DFT results

Within PBE+D3(BJ), Al5GaAs6 [P31m] (remark: doubtful: it includes the strain energy of another functional's geometry) is found to have a mixing enthalpy with respect to P63mc GaAs and P63mc AlAs of 1.742 meV atom⁻¹.